DFT results

N1 Ta1 (No. 187), V_N–Br complex, Br next to 6 Ta and 8 N, including the vacancy's formation, Br taken from Br2 gas, removed N referred to the pure element by RPBE on rescaled r2SCAN geometries (remark: not checked against measurements) => E_sol (no ZPE) 7.94 eV, energy of solution corrected for zero-point vibrations using r2SCAN frequencies 7.99 eV
Al1 N2 Ti1 (No. 141), Ga at the Ti position, an ordered alloy by optB86b-vdW on r2SCAN geometries (remark: not checked against measurements) => solution energy of Ga relative to bulk Ga and bulk Ti 3.72 eV
Y2Si2O7 glass, one Ar atom, at one cell's lowest site, centred 2.52 Å from the nearest atom of the undisturbed glass, closest contact Ar to O 2.70 Å by r2SCAN+rVV10 (remark: not checked against measurements; a learned potential made the glass) => gas insertion energy E_ins (w.r.t. the free gas, negative for binding) 0.43 eV, zero-point vibrational energy (ZPVE) correction to the solution energy 0.03 eV
N1 Ti2 (No. 136), Zr at the Ti position by RPBE on r2SCAN geometries (remark: not checked against measurements) => solution energy of Zr relative to bulk Zr and bulk Ti 0.50 eV
Al1 C1 Ta2 (No. 194), Pt at the C position by RPBE on r2SCAN geometries (remark: not checked against measurements) => Pt impurity formation energy, referenced to bulk Pt and diamond 6.48 eV
Al1 Mo3 (No. 223), Y at the Al position by RPBE on r2SCAN geometries (remark: not checked against measurements) => solution energy of Y relative to bulk Y and bulk Al 3.67 eV
N1 Nb2 (No. 162), Os at the N position, the lowest of the inequivalent sites, rich limits set by the pure elements or spontaneous vacancies, ignoring other compounds by optB86b-vdW on r2SCAN geometries (remark: not checked against measurements) => Os impurity formation energy in the Nb-rich limit, referenced to bulk Os 4.46 eV, Os impurity formation energy in the N-rich limit, referenced to bulk Os 7.61 eV
MgSiO3 glass, one H2O molecule, at one cell's lowest site, centred 2.22 Å from the nearest atom of the undisturbed glass, closest contact H to O 1.68 Å by r2SCAN+rVV10 (remark: not checked against measurements; a learned potential made the glass; for the intact gas, which may also react with the glass) => gas insertion energy E_ins (w.r.t. the free gas, negative for binding) -1.40 eV, zero-point vibrational energy (ZPVE) correction to the solution energy 0.13 eV
C1 Nb1 (No. 225), K at the Nb position by RPBE on r2SCAN geometries (remark: not checked against measurements; the ideal crystal is unstable in this method; may not be converged with the cell's size) => solution energy of K relative to bulk K and bulk Nb 7.30 eV
additional ruthenium atom in the amorphous W2N matrix, relaxed from the largest voids, mean over sites by PBEsol on r2SCAN geometries (remark: not checked against measurements; a learned potential made the glass; an estimate, as the glass settled further at some sites) => dissolution energy relative to bulk Ru 0.41 eV
Al1 N1 Ti2 (No. 194), Rh at the Al position by PBEsol on r2SCAN geometries (remark: not checked against measurements) => solution energy of Rh relative to bulk Rh and bulk Al 0.00 eV
Al3 Nb1 (No. 139), Zr at the Nb position, rich limits set by the pure elements or spontaneous vacancies, ignoring other compounds by r2SCAN (remark: not checked against measurements) => Zr impurity formation energy in the Nb-rich limit, referenced to bulk Zr 0.15 eV, Zr impurity formation energy in the Al-rich limit, referenced to bulk Zr -1.77 eV